bare MgO(100) surface, ordered monolayer of the alcohol C8H18O (R-OH → RO* + H*, R = octyl, H* on a surface anion), grafting density 4.55 molecules/nm², 2 per simulation cell by optB88-vdW on rev-vdW-DF2 geometries (remark: this kind of calculation missed its lab check; such changes were mostly too negative; protons moved, so the layer isn't quite the equation's product) → work function shift ΔΦ on coating (vacuum-level step, excluding band bending) 0.03 eV
gaseous MnCp(OH), name: (cyclopentadienyl)(hydroxo)manganese by G0W0@ωB97X-D3(BJ)//ωB97X-D3(BJ) (remark: not checked against measurements) → BE of occupied level 1 (levels counted from the highest, degeneracies grouped) 8.1 eV, BE of occupied level 2 (levels counted from the highest, degeneracies grouped) 8.2 eV, BE of occupied level 3 (levels counted from the highest, degeneracies grouped) 9.1 eV, BE of occupied level 4 (levels counted from the highest, degeneracies grouped) 9.9 eV, BE of occupied level 5 (levels counted from the highest, degeneracies grouped) 10.4 eV, BE of occupied level 6 (levels counted from the highest, degeneracies grouped) 10.9 eV
OH-terminated α-cristobalite SiO2(101) with 4.9 single Si-OH groups per nm², band of the O-H stretch of weakly hydrogen-bonded OH bonded to Si (the higher in wavenumber of 2 such; 2 modes per cell) at the reacting site before the step O-H* + SiH2I2 → O-SiH2I* + HI, A_cell = 1.6 nm² by DFT (PBEsol) (remark: not checked against measurements) → absolute IR intensity A per cell (E-field perpendicular to the surface) 3.4 km/mol
bare Ir(111), N atom (bonded to 2 C and W, and to Ir of the surface; one of 2 alike) of intact adsorbed W(NtBu)2(NMe2)2, coverage 0.63 per nm² by PBEsol ΔSCF on r²SCAN+rVV10 geometries (remark: not checked against measurements) → core-level N 1s binding-energy shift (relative to N bonded to 2 C and W in gaseous W(NtBu)2(NMe2)2, after adding the adsorbate-free surface's work function) 0.69 eV
amorphous GaZnO_x (Ga/Zn = 2/1), O atom (bonded to 1 Ga and 2 Zn; to 1 Ga and 3 Zn without the defect; 3.46 Å from the defect) at interstitial H (charge -1; as H on metal; nearest metals Ga at 1.5 Å, Zn at 2.2 Å, Ga at 2.7 Å, Ga at 3.2 Å and Zn at 3.7 Å) by r2SCAN meta-GGA (remark: such values missed their lab check; a learned potential made the glass; usually not the lowest form at this charge) → ¹⁷O quadrupolar coupling constant C_Q 4.28 MHz, quadrupole asymmetry parameter η 0.32
clean Si0.5Ge0.5(100)-p(2×2) with buckled dimers, Sn atom (in C6H18N3Sn; bonded to 3 N, and to Ge of the surface) of reacted Sn(NMe2)4 (split into C6H18N3Sn (on Ge and Si) and C2H6N (on Si)), at a coverage of 0.82/nm² by PBEsol ΔSCF on r²SCAN+rVV10 geometries (remark: not checked against measurements; one random arrangement of the alloy; other products may be lower) → Sn 3d5/2 binding energy shift with respect to the Sn atom bonded to 4 N in Sn(NMe2)4 vapour -0.30 eV
Ge_2Si≡Ge• centre near the interface of SiO2 on relaxed Si0.25Ge0.75(001), 0.5 Å into the Si0.25Ge0.75 from interface 2, total charge 0, reaction: Ge• + H2O → Ge-OH + H by LC-ωPBE (remark: one path at one site in one model; the bonds that change differ from those named; the released atom ends up bonded, not free; may include a change elsewhere in the stack; not checked against measurements) → apparent reaction barrier measured from the isolated neutral dangling bond and gaseous H2O 1.22 eV, final-state energy, EFS, with the bare neutral dangling bond and H2O in the gas phase as the energy zero 0.10 eV
polar orthorhombic (Pca21) ZrO2 with N on 3.12% of the anion sites and compensating vacancies on 1.56% of the O sites, (001) film at -2% biaxial strain, Zr32O61N2 cell, uniform polarization reversal with oxygen crossing the cation planes, through Pbcm by DFT-LDA (remark: the same calculation in r2SCAN+rVV10 missed its lab check; real films switch at far lower fields) → Ec,int from the path's maximum slope, forward direction 18.5 MV/cm, intrinsic switching field from the maximum slope of the energy path, backward 18.2 MV/cm
Sb interstitial in a-Ni50Zr50, relaxation started from the biggest holes in the network, averaged over sites by PBEsol on r²SCAN geometries (remark: not checked against measurements; a learned potential made the glass) → formation energy in the Sb-rich limit (bulk Sb reference) -0.63 eV, insertion energy at the transition state of the easiest hop, with respect to bulk Sb 0.37 eV
amorphous InGaZnO4 slab bearing 6.9 OH per square nanometer of surface, band of the symmetric Si-Cl stretch of Cl bonded to Si (the 2nd highest in wavenumber of 3 such; one mode per cell) at the reacting site before the step O-H* + O-Si(SiCl3)Cl2* → (O)2Si(SiCl3)Cl* + HCl (earlier: Si2Cl6 binds at O-H and loses Cl as HCl; SiCl3 = trichlorosilyl), A_cell = 1.2 nm² by DFT (PBEsol) (remark: such values missed their lab check in r2SCAN+rVV10; one small patch, and a learned potential made the glass) → ω_harm 439 cm-1
SiH4* → SiH3* + H* over Si-terminated tetragonal MoSi2(112) in the presence of 1.8 C6H6 per nm², lateral cell area: 1.65 nm² by RPBE//rev-vdW-DF2 (remark: the reactant is unbound in this method, so this means little) → barrier height from the adsorbed reactant to the transition state 0.54 eV
Al1 N1 Ti2 (P6_3/mmc, hexagonal), Cr at an interstitial site by optB86b-vdW on r²SCAN geometries (remark: not checked against measurements) → Cr defect formation energy (reference: elemental bulk Cr) 3.22 eV
(100)-oriented silicon with 13.5 × 10¹⁴ fluorine atoms/cm² added to its bare p(2×2) asymmetric-dimer surface, one impact of a neutral 15 eV Ar atom, along the normal, straight-in line passing 0.72 Å from F (z = +1.0 Å) and 1.81 Å from Si (z = −0.2 Å), z from the top, slab at 0 K by RPBE on r²SCAN geometries (remark: not checked against measurements; one trajectory, not a mean) → reaction energy for initial slab + free projectile → relaxed slab + outgoing species at rest 1.52 eV
bond-breaking step that turns adsorbed Al(C2H5)F2 into adsorbed Al(C2H5)F plus fluorine adatom on Al/Ru-terminated RuAl(110) by harmonic transition-state theory on RPBE//rev-vdW-DF2 → log10 of the rate constant of the forward reaction in s⁻¹ at 200 °C 7.7, log10 of the rate constant of the forward reaction in s⁻¹ at 300 °C 8.7, log10 of the rate constant of the forward reaction in s⁻¹ at 400 °C 9.3, 300 °C reverse rate constant per site at unit coverages, log10(k/s⁻¹) 11.8, log₁₀ of the surface reaction probability per collision from the gas phase at 300 °C -4.0
shorted FeCAP made of (001)-oriented Pca21 Hf0.5Zr0.5O2 and Mo(110) electrodes, 8 cation planes thick, ordered alloy, bcc Mo strained to fit the film, abrupt single-domain model, polarization counted from cubic fluorite, with Hf in place of all the outermost cations at its top interface, polarized toward the top interface, at the interface that the polarization points toward by r²SCAN+rVV10 (remark: not checked against measurements) → film–electrode spacing, measured from the outermost cations to the first electrode plane 2.56 angstrom, intralayer buckling of the electrode's 1st layer 0.37 angstrom, σ_Bader (electrode half next to the interface) 0.24 e/nm², average Bader charge per O atom in the film's outermost O layer -1.26 e, largest outward offset of the film's O from its terminal cation layer 1.10 angstrom
am-HfO2 with a surface F concentration of 6.7 at./nm², Mo atom (bonded to 6 C) of intact adsorbed Mo(CO)6, at a coverage of 0.84/nm² by HSE06 ΔSCF on r²SCAN+rVV10 geometries (remark: not checked against measurements; one small patch, and a learned potential made the glass; the surface is metastable, as it has a lower form; less sure for a transition metal in a compound) → Mo 3d5/2 binding energy shift referenced to Mo bonded to 6 C in gaseous molybdenum hexacarbonyl -0.02 eV
zinc-blende gallium arsenide, Ta at an interstitial site, charge +2, spin 3/2, about Td symmetry, nucleus: As with 4 Ga at 2.37 to 2.47 Å, 5.05 Å from the atom with the most spin, mean of 4 alike by r²SCAN on HSE06 geometries (remark: the isotropic part lacks core polarization; in a test radical the isotropic part was over 25% off the all-electron value) → ⁷⁵As isotropic hfcc 12.0 MHz, ⁷⁵As anisotropic hyperfine constant b (A∥ = a + 2b) 0.26 MHz
a-InGaZnO (In:Ga:Zn = 5:1:6), O atom (bonded to 1 In, 1 Ga and 2 Zn; 2.85 Å from the defect) at interstitial H (charge +1; as a hydroxyl; nearest metals Zn at 2.4 Å, Zn at 2.4 Å, In at 2.6 Å, Ga at 2.7 Å and In at 2.9 Å) by HSE06 on r²SCAN geometries (remark: such values missed their lab check; a learned potential made the glass) → ¹⁷O quadrupolar coupling constant C_Q 2.06 MHz
clean (111) surface of rhodium, band of the Mo-Cl stretch of Cl bonded to Mo (one mode per cell) at the reacting site before the step MoO2Cl* → MoO2* + Cl* (earlier: MoO2Cl2 dissociates at its bond to Cl), A_cell = 1.0 nm² by rev-vdW-DF2 (remark: not checked against measurements) → absolute IR intensity A per cell (E-field perpendicular to the surface) 34 km/mol
α-PdCl2, (110) surface, ligand transfer Cl* + Hacac → acac* + HCl, which hands acac to a top Pd atom (originally bonded to 4 Cl), A = 1.55 nm² per surface cell by r²SCAN+rVV10 → ZPE correction to E_ads before reaction 0 eV
pristine Cu(111) after an uptake of 9.1 Cl atoms nm⁻², recoil ejection of CuCl from the surface, outward-normal kick to the whole CuCl group incl. shared ligands, 9 Cu-Cu, 2 Cu-Cl and 2 Cl-Cu bonds to the surface, Cu 1.60 Å below the highest atom, 0.66 nm² cell, 0 K, single trajectory at 5.297 eV recoil by r²SCAN molecular dynamics → perpendicular kinetic energy E⊥ of CuCl at 150.13 fs 1.40 eV, perpendicular kinetic energy E⊥ of CuCl at 181.39 fs 0.99 eV, perpendicular kinetic energy E⊥ of CuCl at 221.58 fs 0.59 eV, perpendicular kinetic energy E⊥ of CuCl at 270.7 fs 0.40 eV
a-InGaZnO (In:Ga:Zn = 2:1:3), O atom (bonded to 1 In and 2 Zn; 3.35 Å from the defect) at an O vacancy (charge 0; the missing O was bonded to 3 In; nearest metals In at 1.9 Å, In at 2.0 Å, In at 2.6 Å, Ga at 2.7 Å and Ga at 3.2 Å) by r2SCAN meta-GGA (remark: not checked against measurements; a learned potential made the glass; with the core hole its sign may differ) → O 1s XPS binding energy shift (initial-state approximation) referenced to the mean of all O sites in the defect-free film -0.36 eV, initial-state O 1s core-level binding energy shift relative to the same atom in the defect-free structure -0.03 eV
zinc blende GaN with Mg on 6.25% of the cation sites and W on 2.08% of the cation sites, stress-free, one quasi-random Ga44Mg3WN48 cell by HSE06 on r²SCAN+rVV10 geometries (remark: not checked against measurements) → VBM position with the wurtzite VBM as zero, anion-aligned -0.09 eV, conduction band minimum relative to that of the wurtzite phase, anion-aligned 0.19 eV
hydroxylated wurtzite ZnO(0001), with 5.6 bridging OH per nm², surface Zn atom (bonded to 3 O, and to C of the adsorbate; 1.1 Å below the adsorbate-free surface's top heavy atom) beside intact adsorbed C2H4, coverage 0.92 per nm² by HSE06 ΔSCF on r²SCAN+rVV10 geometries (remark: the slab has an unscreened polarization field; the slab's own field lowers the top's lines by roughly 0.2 eV against the substrate's; a bond of the surface opens) → Zn 2p3/2 relative binding energy (substrate line set to zero) -0.42 eV